## low-density amorphous InGaZnO4 (5.24 g/cm³), Ga atom (bonded to 4 O; to 5 O without the defect; 2.85 Å from the defect) at an O vacancy holding two H (charge +2; as one H on metal and a hydroxyl; the missing O was bonded to 2 In and 1 Ga; nearest metals Ga at 1.8 Å, In at 2.3 Å, In at 2.4 Å, Ga at 3.2 Å and In at 3.4 Å)
LAK on r²SCAN geometries results
remark: such values missed their lab check; a learned potential made the glass
⁷¹Ga C_Q: 27.4 MHz